Calculated properties

fluorinated monoclinic HfO2(-111), with 18.3 F per nm², surface Hf atom (bonded to 3 O and 4 F, and to O of the adsorbate; 2.1 Å below the adsorbate-free surface's top heavy atom) beside intact adsorbed EtOH, coverage 0.76 per nm² by r2SCAN on r2SCAN+rVV10 geometries (remark: the surface is metastable, as it has a lower form; a bond of the surface opens) -> ground-state Bader charge of Hf 2.73 e, QTAIM charge of Hf in the presence of the core hole, including the hole's charge 2.91 e
gas-phase reaction Al(CH3CH2CH2CH2)(CH3)2 → Al(CH3) + CH3CH2CH2CH2CH3 by optB88-vdW//PBE0-D3(BJ) (remark: not checked against measurements) -> heat of reaction, ΔH, at 298 K 133.7 kJ mol⁻¹
aqueous cleavage of the Si-O bond of Si(OH)-O at a bridgehead of the cage Si(OSiH2O)3SiH (a cluster model of SiO2) by HF2⁻, 3 extra explicit H2O, [etchant] = 1 M, associative pathway by LC-ωPBE-D3(BJ)/SMD//B3LYP-D4 (remark: this method missed its lab check) -> ΔG of the reactant complex vs. separated reactants (25 °C) 22.0 kJ mol⁻¹, ΔG of TS1 for Si-F bond formation at 25 °C with respect to the separate reactants 52.4 kJ mol⁻¹, G_rel of the intermediate (adduct, 25 °C, separated reactants as reference) 36.7 kJ mol⁻¹, ΔG(TS2, Si–O cleavage + H transfer) vs. separated reactants at 25 °C 43.6 kJ mol⁻¹, free energy of the product complex with respect to the isolated reactants at 25 °C 12.4 kJ mol⁻¹
gaseous Mo(CO)(CNMe), name: carbonyl(methyl isocyanide)molybdenum by ωB97M-V//ωB97X-D3(BJ) (remark: a ground state's spin is unsure; spin-contaminated) -> energy change on structural relaxation of the anion after vertical electron attachment -0.26 eV